1. Ba$_{2}$Pt$_{6}$InSi [C2/m, monoclinic]: r²SCAN bulk modulus B$_{0}$ 99 GPa
2. In4Bi5 [C2/m]: r2SCAN+rVV10 bulk modulus B$_{0}$ 47 GPa
3. YScCuZn [F$\bar{4}$3m, cubic]: r²SCAN bulk modulus B$_{0}$ 77 GPa
4. YIr2O6 [P-31m]: r²SCAN bulk modulus B$_{0}$ 165 GPa
5. MoPd$_{6}$Ga [P4/mmm, tetragonal]: r²SCAN bulk modulus B$_{0}$ 194 GPa
6. K$_{4}$AuBr$_{3}$ [Cmmm, orthorhombic]: r2SCAN+rVV10 bulk modulus B$_{0}$ 17 GPa
7. Ba$_{4}$MgSi$_{2}$N$_{6}$ [Fddd, orthorhombic]: r²SCAN bulk modulus B$_{0}$ 81 GPa
8. BaCa$_{3}$Pt [I4mm, tetragonal]: r2SCAN+rVV10 bulk modulus B$_{0}$ 21 GPa
9. Ga$_{2}$Se$_{5}$ [I4/m, tetragonal]: r2SCAN+rVV10 bulk modulus B$_{0}$ 30 GPa
10. CsTbS$_{2}$ [R$\bar{3}$m, rhombohedral]: r2SCAN+rVV10 bulk modulus B$_{0}$ 48 GPa
11. Mo$_{4}$MnSiB$_{2}$ [I4/mcm, tetragonal]: r²SCAN bulk modulus B$_{0}$ 265 GPa
12. Cu2MgSnSe4 [I-4]: r²SCAN bulk modulus B$_{0}$ 59 GPa